Simulation summary

formula	space group	method	result
NiC2O4	P21/c	r2SCAN+U	pressure coefficient of the band gap dE_g/dP -35.4 meV/GPa; calculated band gap volume deformation potential 2.00 eV; calculated a_V (lowest direct gap) 2.17 eV; volume dependence of the magnetic moment, ∂ln m/∂ln V 0.00; K 56.6 GPa
LiTlZn2O4	I-42m	DFT-r2SCAN	pressure coefficient of the band gap dE_g/dP -0.7 meV/GPa; calculated band gap volume deformation potential 0.08 eV; calculated a_V (lowest direct gap) 0.08 eV; K 101 GPa